Calculations on the (010) surface of TiNb3Ga2 (Cmmm) (13.0 Å film) with hybrid DFT (HSE06) (remark: doubtful: it includes the strain energy of another functional's geometry) yield a surface formation energy of 1.8 J/m2. With r2SCAN+D4, we obtain for neutral Zn on the Ag site (ZnAg) (site 4 of 4) in GaZn$_{2}$Ag$_{9}$ (P4/mmm, #123) (relative to the pure elements, supercell of 24 atoms) an E$_{f}$ of 0.0 eV.